La2NiTiO6 in R-3, (11-20) surface, 8.3 Å film by HISS (remark: not the ground state) -> electron affinity (EA) 2.2 eV
LuScMn3FeC4 in C2 by HSE06 -> electronic density of states near the Fermi level (within about 0.4 eV) 0.264 states/eV per atom, ΔE_mix vs. F222 LuScMn4C4 and F222 LuScFe4C4 -13.43 meV per atom
Cs2PdS2 in Immm, (010) surface, 7.4 Å film by mTASK -> electron affinity (EA) 1.1 eV
As2 Ba1 Ge1 O8 in C2/m, neutral missing As atom (VAs), 36 atoms per supercell by PBEsol -> theoretical energy separation between the highest filled and lowest empty states 0.624 eV
Ag1 Cd1 Ga1 Se3 in Cc by r²SCAN -> effective mass of electrons 0.08 m0
Ni2B (dinickel boride) in Pnma, neutral native B interstitial (B_i), Ni-rich case, periodic cell with 24 atoms by HSE06 (remark: doubtful: it includes the strain energy of another functional's geometry) -> E_f 0.9 eV
2H-gold, (11-20) face, 5.7 Å thick film by HSE06 -> work function 4.9 eV; vs measured: Au (Fm-3m): work function = 5.32 eV
C15 NbCo2 in Fd-3m, substitutional Be impurity at the Co site (BeCo), on 1 of 16 sublattice sites by vdW-DF3-opt1 -> electronic density of states near the Fermi level (within about 0.4 eV) 1.433 states/eV per atom
Ga2 Ru3 V3 in R3m, (11-20) face, 10.5 Å thick film by HSE06 -> electronic density of states near the Fermi level (within about 0.2 eV) 0.411 states/eV per atom
kyanite (Al2SiO5) in P-1, substitutional Pt impurity at the Al site (PtAl) (site 4 of 4), on 1 of 8 sublattice sites by HSE06 -> theoretical max. energy gap near E_F 2.456 eV, theoretical energy separation between the highest filled and lowest empty states 2.456 eV, net magnetic moment of the simulation cell (spin only) 1 μ_B, maximum atom-resolved spin moment 0.589 μ_B; vs measured: undoped Al2SiO5 (kyanite, P-1): band gap = 9.4 eV (300 K, normal-incidence specular reflectance)
Al1 Mg1 Ni1 Pt1 in F-43m by EAM (force field) -> elastic stiffness coefficient c11 71.96 GPa, elastic stiffness coefficient c12 107.7 GPa, elastic stiffness coefficient c44 40.68 GPa
Al4 Ni3 Ru2 Ti1, (110)-cut slab, ≈8 Å thick, Al → Ag substitution at the outermost Al sites by PBEsol -> nearest-neighbor distance averaged over all atoms 2.459 Å, height difference Δz between the highest and lowest atoms 8.032 Å, minimum distance d_min from a substitution site to any atom in the rest of the slab 2.567 Å